DFT results

compound	space group	system	theory	remark	result
amorphous MoO3 with 4.1 OH per nm² (a model of molybdenum's native oxide)	-	reaction O-H* + MoOF4 → O-MoOF3* + HF, 1.46 nm² cell, gas at 10 Pa	transition-state theory on HSE06-D3(BJ)//r2SCAN+rVV10	r2SCAN+rVV10 missed its lab check on sticking probabilities; a lower path may exist; from a constrained structure, not a true saddle; one patch of a glass that a learned potential made; with estimated vibrations	Arrhenius activation energy of the reaction from the adsorbed state (250 °C) 0.69 eV; log10 of the rate constant of the reaction from the adsorbed state in s⁻¹ (250 °C) 6.3; log10 of the reaction probability per collision (250 °C) -4.7
β-Si₃N₄	P6₃/m, hexagonal	Si-site Zn, net magnetization 1 μB (q = +1), 2 μB (q = 0)	HISS	the spin is unsure; a lower electronic state was found; such values missed their lab check	relaxation energy (charge 0, from the geometry of charge +1) 4.53 eV
SiO₂/Si(001) interface	-	Si dangling bond (backed by three Si, a model of the Pb1 centre) near the interface, 0.6 Å into the Si from interface 2, total charge 0, reaction: Si-H → bare Si + H in a nearby bond	r2SCAN + harmonic transition-state theory	one path at one site in one model; only H's modes are counted; no tunnelling; the same calculation in HSE06 missed its lab check	kinetic isotope effect on the forward rate, hydrogen over deuterium (at 125 °C) 2.0; kinetic isotope effect on the forward rate, hydrogen over deuterium (at 400 °C) 1.6; kinetic isotope effect on the reverse rate, hydrogen over deuterium (at 125 °C) 1.9; kinetic isotope effect on the reverse rate, hydrogen over deuterium (at 400 °C) 1.6
OH-terminated α-cristobalite SiO₂(101) with 4.9 OH nm⁻² as single silanols	-	reaction O-AlMe2* + OH → O-AlMe(OH)* + Me (ligand's substitution by a radical; following O-H* + AlMe3 → O-AlMe2* + CH4; the grafted Al is bonded to one O and one OH of the surface), cell area 1.63 nm²	r2SCAN+rVV10	not checked against measurements; an electron probably moves on adsorption; the surface has already gained unpaired spins	adsorption energy before reaction (negative if bound) -2.29 eV
Heusler Cu₂ZrAl	-	geometry optimized at the r²SCAN level	r2SCAN + Boltzmann transport with a constant mean free path	this method missed its lab check	apparent carrier density from the size of the mean Hall coefficient at 295 K 3.09 ×10²² cm⁻³; Hall mobility at 295 K per nm of mean free path 1.64 cm²/(V s)
amorphous In-Ga-Zn-O (In:Ga:Zn = 5:1:3)	-	In atom (bonded to 6 O at 2.09 to 2.47 Å), pristine, quenched model 2	r2SCAN with semicore states	such values missed their lab check, which had only other elements; a learned potential made the glass	quadrupole coupling C_Q of ¹¹⁵In -185 MHz
H-loss channel forming TiH₂(SH)⁻ in DEA to gaseous TiH₃(SH)	-	-	PBE0-D3(BJ)//ωB97X-D3(BJ)	not checked against measurements	thermochemical threshold energy at 0 K 0.74 eV
clean TiN(100) surface	-	surface N atom (bonded to 5 Ti, and to Al of the adsorbate; 0.2 Å above the adsorbate-free surface's top heavy atom) beside intact adsorbed AlCl3, 0.86 nm⁻² coverage	r2SCAN+rVV10	-	shortest bond length N-Ti 2.22 Å; longest bond length N-Ti 2.25 Å; bond length N-Al (to the adsorbate) 1.86 Å
electron-impact fragmentation of WS₂ gas into the cation WS⁺ and the atomic anion S⁻	-	-	PBE0-D3(BJ)//ωB97X-D3(BJ)	not checked against measurements; a ground state's spin is unsure	thermochemical threshold energy at 0 K 10.61 eV
clean MgO(100) surface	-	Cl atom (bonded to Ti, and to Mg of the surface; one of 4 alike) of intact adsorbed TiCl4, 0.71 nm⁻² coverage	r2SCAN ΔSCF on r2SCAN+rVV10 geometries	not checked against measurements; a bond of the surface opens	core-level Cl 2p3/2 binding-energy shift (relative to Cl bonded to Ti in gaseous TiCl4) -2.70 eV; initial-state part of the Cl 2p3/2 shift (relative to Cl bonded to Ti in gaseous TiCl4) -1.80 eV; final-state (screening) part of the Cl 2p3/2 shift (relative to Cl bonded to Ti in gaseous TiCl4) -0.90 eV
amorphous phase of InGaZnO₄ (270 K/ps quench)	-	O atom (bonded to 3 In at 2.12 to 2.18 Å), pristine, quenched model 1	LAK on r2SCAN geometries	such values missed their lab check; a learned potential made the glass	quadrupole coupling C_Q of ¹⁷O 3.82 MHz
an O vacancy near the interface of amorphous Al2O3 on amorphous InGaZn4O7	-	1.4 Å into the amorphous InGaZn4O7 from interface 2, at a site bonded to 2 In + 2 Zn	HISS	one site in one model; the glass itself may hold the carrier; not converged with the cell's size; a lower structure may be missing; the same calculation in HSE06 missed its lab check	transition level above valence band of amorphous InGaZn4O7 (+2/0) 2.96 eV
the gas-phase dissociation SeCl(OEt) → SeCl + OEt	-	-	B2GP-PLYP-D3(BJ)//ωB97X-D3(BJ)	not checked against measurements; a structure keeps a stray imaginary mode	bond dissociation energy at 0 K 2.34 eV
polar o-HfO₂ with 6.25% of the cations replaced by Cd and 3.12% of the O sites left vacant as compensation	-	σ = 0, Hf₃₀Cd₂O₆₂ SQS (one configuration), homogeneous P reversal through P4_2/nmc	HSE06 on r2SCAN+rVV10 geometries	the tetragonal structure is distorted	calculated band gap (at the transition state) 5.11 eV
Si(111) with every top Si atom bearing a single Cl	-	etch step (*Si)3SiCl + H2O(g) + H2O(g) → (*Si)3Si(OH) + HCl(g) + H2O(g) (H2O replacing Cl, with a second H2O as the proton's relay), 1.15 nm² supercell	ωB97M-V//r2SCAN+rVV10	not checked against measurements	co-adsorption energy of both molecules before reaction (negative if bound) -0.45 eV; reaction energy (from the separated reactants to the separated products) 0.14 eV; reaction energy (from the separated reactants to the adsorbed products, before desorption) -0.45 eV; desorption energy of both gaseous products 0.59 eV
cobalt atom replacing molybdenum next to a missing sulfur atom in a free-standing 2H-MoS₂ monolayer	-	-	HSE06	such values missed their lab check	transition level above valence band (-1/-2) 2.43 eV; transition level below conduction band (-1/-2) -0.21 eV; transition level relative to the vacuum level (-1/-2) -3.94 eV
AlSb	F4̄3m, cubic	Al-site P	r2SCAN+rVV10 with HSE06 band edges	spin-orbit coupling matters here, and is left out	transition level above valence band (+2/+1) 0.33 eV; transition level below conduction band (+2/+1) 1.43 eV; transition level above valence band (+1/0) 0.77 eV; transition level below conduction band (+1/0) 0.98 eV; transition level above valence band (0/-1) 1.62 eV; transition level below conduction band (0/-1) 0.13 eV
bare copper(111)	-	reaction Mo(cht)(CO)3 → C10H7MoO3* + H* (by C-H scission; Mo(cht)(CO)3 = tricarbonyl(cycloheptatriene)molybdenum), 0.88 nm² slab cell, gas phase at 10 Pa	transition-state theory on r2SCAN+rVV10	this method missed its lab check on sticking probabilities; crowded by its periodic images; the adsorbed molecule has a nearly broken bond	Arrhenius activation energy of the reaction from the adsorbed state (250 °C) 0.53 eV; log10 of the prefactor of the reaction from the adsorbed state in s⁻¹ (250 °C) 13.4; log10 of the rate constant of the reaction from the adsorbed state in s⁻¹ (250 °C) 8.2
In in place of one Co atom 0.1 Å below the Co/Si-terminated CoSi(100) surface	-	In relaxes off the site	rev-vdW-DF2	this method missed its lab check on pure metals	segregation energy (from the like site 4.3 Å deep, negative if this site is favored) -3.91 eV
clean (0001) surface of ruthenium	-	surface Ru atom (bonded to 9 Ru, and to Cl of the adsorbate; level with the adsorbate-free surface's top heavy atom; one of 6 alike) beside reacted GaCl3 (split into ClGa (on Ru) and 2 × Cl (on Ru)), 0.99 nm⁻² coverage	r2SCAN on r2SCAN+rVV10 geometries	other products may be lower	Bader charge of Ru (ground state) 0.08 e; Bader charge of Ru (with the core hole, counting its charge) -0.20 e; range of the initial-state Ru 3d5/2 shifts over the like atoms (highest less lowest) 0.06 eV
ordered Ga₀.₁₂₅Al₀.₈₇₅N	Cm, monoclinic	Al-site Cd, ordered alloy, Wyckoff position 2a, coordinated by 4 N at an average distance of 1.90 Å	DD-RSH-CAM	a lower state may be missing; this method missed its lab check on levels	emission width at 300 K (electron capture at charge 0) 0.57 eV
bare W(110)	-	reaction OctSH → C8H17S* + H* (by C-H scission; OctSH = 1-octanethiol), 1.48 nm² cell, gas at 10 Pa	transition-state theory on rev-vdW-DF2//r2SCAN+rVV10	this method missed its lab check on sticking probabilities; crowded by its periodic images; with estimated vibrations	log10 of the rate constant of the reaction from the adsorbed state in s⁻¹ (250 °C) 5.3
interstitial O atom beneath the Rh(100) surface	-	least tightly bound of 6 adsorbed O per cell (10.4 per nm²), incorporated at its most favorable site 2.15 to 4.3 Å into the slab, with the others kept on the surface	BEEF-vdW on rescaled rev-vdW-DF2 geometries	the same calculation in rev-vdW-DF2 missed its lab check on pure metals; the layer reconstructs the surface, and other reconstructions may be lower	energy relative to O on the surface 1.94 eV
ScI₂ on (010)-oriented ScSi with a mixed Sc/Si terminating layer (crystal axes chosen so that c < a < b)	-	-	rev-vdW-DF2	-	net Bader charge on the adsorbate -0.37 e; work function change on adsorption (one adsorbate per 1.16 nm²) 0.72 eV; highest harmonic wavenumber of the adsorbate 244 cm-1